1. cubic Sr2ZrGeO6 (space group No. 225), Sb_Ge center, substituted fraction x = 1/4: r2SCAN lattice constant a 8.037 Å, mean distance from the doped site to its 6 nearest neighbours 2.029 Å, change in volume per atom 4.287 %
2. orthorhombic In5Al2PAs6 (space group No. 44), Hf_In center (site 2 of 5), substituted fraction x = 1/10: r2SCAN lattice constant a 4.194 Å, lattice constant b 4.197 Å, lattice constant c 42.08 Å, mean distance from the doped site to its 4 nearest neighbours 2.579 Å, change in volume per atom 0.304 %
3. orthorhombic Rb2AsH (space group No. 63): r2SCAN lattice constant a 8.512 Å, lattice constant b 7.988 Å, lattice constant c 8.509 Å
4. tetragonal Ti6CuZn (space group No. 123): r2SCAN lattice constant a 3.977 Å, lattice constant c 7.970 Å